First-principles data

According to HSE06, BaPrAlO4 [Cmcm] has a largest spin moment on one atom of 1.902 μB.

At the MS-B86bl level, tetragonal manganese silicide Mn₃Si₄ [I4/mmm] (magnetic moments reversed on every other (100) plane) (remark: doubtful) shows a largest spin moment on one atom of 0.677 μB.

According to LDA, tetragonal Sr₂CuSeO₆ [I4/m] (remark: doubtful: the run may have ended in a false, metastable or unconverged electronic or spin state) has a largest spin moment on one atom of 0.000 μB.

At the HSE06 level, tetragonal barium iron fluoride Ba₂FeF₆ [I4/mmm] (magnetic moments reversed on every other (110) plane) shows a largest spin moment on one atom of 3.691 μB. In experiments on Ba2FeF6 (I4/mmm), the ordered moment is 3.46 μB (for Fe, 4.2 K).

At the HISS level, orthorhombic tantalum niobium chromium nitride TaNb₂Cr₂N₅ [Imm2] (at 5 GPa) shows a largest spin moment on one atom of 2.604 μB.

At the r²SCAN level, orthorhombic MnGe₄Se₅ [Immm] shows a largest spin moment on one atom of 4.422 μB.

According to r²SCAN, monoclinic cesium vanadium selenide CsVSe₂ [C2/c] (magnetic moments reversed on every other (010) plane) has a largest spin moment on one atom of 1.218 μB.

At the PBE+U level, tetragonal Ag₂MnGeO₅ [P4/nmm] shows a largest spin moment on one atom of 4.030 μB.

According to PBEsol+SOC, orthorhombic magnesium manganese oxide Mg₃MnO₄ [Pmmm] has a largest spin moment on one atom of 4.317 μB and a largest orbital moment on one atom, in size of 0.001 μB.

At the EV93 level, tetragonal Sr₃NiN₂O [P4/mmm] (biaxially strained by +1.5% in the (001) plane) shows a largest spin moment on one atom of 1.021 μB.

At the BEEF-vdW level, orthorhombic osmium chloride OsCl₄ [Cmmm] (biaxially strained by +1% in the (001) plane) shows a largest spin moment on one atom of 1.364 μB, an energy relative to the unstrained cell of -0.007 meV/atom and a mean in-plane stress, positive in tension of 0.249 GPa.

At the GGA-PBEsol level, rhombohedral calcium osmium bismuth oxide Ca₂OsBiO₆ [R3̄] (-3% biaxial (0001) strain at constant perpendicular cell length) shows a largest spin moment on one atom of 1.903 μB, an energy relative to the unstrained cell of 29.06 meV/atom and a mean in-plane stress, positive in tension of -12.83 GPa.

At the vdW-DF-cx level, MgMn2SnO6 [R3] shows a largest spin moment on one atom of 4.160 μB.

At the LDA+U level, monoclinic NiC₂N₂SeS [Cm] (parallel magnetic moments) shows a largest spin moment on one atom of 1.389 μB.

According to HSE06, trigonal rubidium magnesium chromium chloride RbMgCrCl₆ [P312] (FM) has a largest spin moment on one atom of 2.959 μB.

At the rVV10 level, FeOBr [P2/c] shows a largest spin moment on one atom of 3.454 μB.